BaMgPt2In (I-4m2) / PET-MAD-S 1.6 (machine-learned potential) / bulk elastic modulus: 74 GPa
Li3AgCl4 (R3m), under biaxial strain of +2% in the (0001) plane / r2SCAN (remark: without LO-TO splitting) / maximum zone-center phonon frequency (no LO-TO splitting): 407 cm-1
Ba3Lu4O9 (R-3) / r2SCAN+rVV10 / me*: 0.49 m_e
AgCuHgSiTe4 (I-4) / HSE06 / calculated smallest valence-to-conduction band gap at the same k-point: 0.719 eV / direction-averaged hole mass mh (harmonic mean): 0.183 m_e